Computed values

Crystal & Symmetry & Case & Theory & Remark & Result \\
\hline
cubic ZnS & - & iridium replacing zinc (Ir$_\text{Zn}$) & DFT (r2SCAN) & - & distance from the Ir atom to its nearest neighbour, S (charge +2) 2.28 Å; displacement of the Ir atom from the lattice site (charge +2) 0.05 Å; distance from the Ir atom to its nearest neighbour, S (charge 0) 2.38 Å; displacement of the Ir atom from the lattice site (charge 0) 0.02 Å; distance from the Ir atom to its nearest neighbour, S (charge -1) 2.33 Å; displacement of the Ir atom from the lattice site (charge -1) 0.35 Å \\
the intermediate in the aqueous oxidation of the Ge-Ge bond of Ge(OH)3-GeH3 (a cluster model of germanium) by H2O2 with HCl & - & 3 further explicit waters, etchant at 1 mol/L, its parts already together, multistep oxidation; at this point: with the bond broken and nothing in its place & ωB97M-V/SMD//B3LYP-D4 & - & intrinsic atomic orbital charge on the central Ge 0.85 e; intrinsic atomic orbital charge on the leaving Ge 0.65 e \\
amorphous InGaZnO$_{4}$ bearing 6.9 OH groups per square nanometer & - & surface O atom (bonded to Zn and Ga, and to Sn of the adsorbate; 0.5 Å below the adsorbate-free surface's top heavy atom) beside the adsorbed product of the step O-SnMe(NMe2)2* + H2O → O-SnMe(NMe2)(OH)* + HNMe2 (earlier: SnMe(NMe2)3 binds at O-H and loses NMe2 as HNMe2), areal coverage of 0.86 per square nanometer & r²SCAN ΔSCF on r²SCAN+rVV10 geometries & its lab check passed, but had no case like this; one small patch, and a learned potential made the glass; the surface is metastable, as it has a lower form; the product may have lower forms & core-level O 1s binding energy (from the vacuum level of the adsorbate-free surface, calibrated to one measured line) 534.96 eV; core-level O 1s binding-energy shift (relative to the substrate's own line) 0.41 eV; initial-state part of the O 1s shift (relative to the substrate's own line) 0.09 eV; final-state (screening) part of the O 1s shift (relative to the substrate's own line) 0.32 eV \\
a-In–Ga–Zn–O with cation ratio In:Ga:Zn = 3:2:1 & - & O atom (neighbours Ga at 1.80 Å (which has 4 O), Ga at 1.89 Å (3 O), Zn at 1.94 Å (4 O); 3.0 Å from the defect) at an O vacancy (charge 0; the missing O was bonded to 1 In, 1 Ga and 1 Zn; nearest metals Zn at 1.5 Å, Ga at 1.7 Å, In at 2.5 Å, In at 3.1 Å and Ga at 3.4 Å) & LAK ΔSCF on r²SCAN geometries & not checked against measurements; a learned potential made the glass & core-level O 1s binding-energy shift (relative to its element's mean in the defect-free film) 0.15 eV \\
ferroelectric orthorhombic HfO$_{2}$ & - & scandium–tantalum complex (Sc$_\text{Hf}$–Ta$_\text{Hf}$), charge +1, spin 1/2, about C1 symmetry, nucleus: O with 2 Hf at 2.02 to 2.12 Å and 1 Sc at 2.14 Å, 2.67 Å from the atom with the most spin & hybrid DFT (HSE06) & the electron may be partly the host's own; the sign means little, as η is near 1 & quadrupole coupling eQVzz/h of ¹⁷O -1.12 MHz; field-gradient asymmetry η 0.92 \\
gas-phase silylation MoH2(EtCp)2 + SiH4 → MoH(EtCp)2(SiH3) + H2 & - & - & ωB97M-V//ωB97X-D3(BJ) & not checked against measurements & reaction enthalpy at 298 K -31.2 kJ/mol; Gibbs energy of reaction at 100 °C and 1 bar -17.2 kJ/mol; Gibbs energy of reaction at 200 °C and 1 bar -13.9 kJ/mol; Gibbs energy of reaction at 300 °C and 1 bar -11.0 kJ/mol; Gibbs energy of reaction at 400 °C and 1 bar -8.3 kJ/mol \\
bare (0001) face of alpha-phase Al$_{2}$O$_{3}$ & - & ligand transfer O* + BF3 → O-BF2* + F*, which hands F to a top Al atom (originally bonded to 3 O), 1.37 nm^2 surface supercell & ωB97M-V//r²SCAN+rVV10 & not checked against measurements & activation barrier (from the adsorbed state) 0.05 eV; transition-state energy (relative to the separated reactants) -1.69 eV; overall barrier (largest rise from any state to a later one) 0.05 eV \\
SiHCl$_{3}$* → SiCl$_{3}$* + H* on a RuSi(110) slab (CsCl type, Ru/Si-terminated) with a preadsorbed Si coverage of 14.4 nm⁻² & - & cell cross-section 0.97 nm^2 & harmonic transition-state theory on r²SCAN+rVV10//rev-vdW-DF2 & the same calculation in rev-vdW-DF2 missed its lab check on clean surfaces' barriers; the surface itself rearranges & log10 of the backward rate constant in s⁻¹ (300 °C, per site at unit coverages) 1.0 \\
zinc-blende CdTe & F$\bar{4}$3m & titanium replacing cadmium (Ti$_\text{Cd}$), total spin moment of 1 μB in the +1 charge state and 2 μB in the 0 charge state & DD-r²SCAN & - & transition level above valence band (+1/0) 0.80 eV; transition level below conduction band (+1/0) 1.00 eV \\
acetylacetonate complex Al(acac)(CH$_{3}$)$_{2}$ adsorbed on the Al-terminated (10$\bar{1}$1) surface of Ni$_{2}$Al$_{3}$ & - & acac: acetylacetonate & detailed balance with unit sticking on optB88-vdW//rev-vdW-DF2 & the same calculation in rev-vdW-DF2 missed its lab check on binding energies & log10 of the desorption rate constant in s⁻¹ (200 °C) -9.8; log10 of the desorption rate constant in s⁻¹ (300 °C) -4.5; log10 of the desorption rate constant in s⁻¹ (400 °C) -0.9 \\
the reaction IrH(PF3)4* → IrH(PF3)3* + PF3* on Ir(111) precovered with 5.6 NH per nm² & - & 1.61 nm² cell & harmonic transition-state theory on RPBE//rev-vdW-DF2 & the layer has a lower arrangement that the search missed; the barrier may be too high, as the path starts above the reactants' lowest state; the layer rearranges into a higher form than its reference, and a lower one may exist; the search may have missed a lower arrangement of the layer; a lower path, on which other bonds change too, may exist; only an estimate, as no saddle converged; may be too fast, as any rise to the separated fragments isn't counted & log10 of the reaction probability per collision from the gas (300 °C, if the layer doesn't block it) -27.0 \\
a-In–Ga–Zn–O with cation ratio In:Ga:Zn = 2:3:1 & - & O atom (bonded to 1 In and 2 Ga; 3.51 Å from the defect) at an O vacancy (charge 0; the missing O was bonded to 1 In and 2 Ga; nearest metals Ga at 1.7 Å, Ga at 1.8 Å, In at 2.6 Å, In at 3.2 Å and Zn at 3.5 Å) & LAK on r²SCAN geometries & such values missed their lab check; a learned potential made the glass & quadrupole coupling C_Q of ¹⁷O 4.37 MHz \\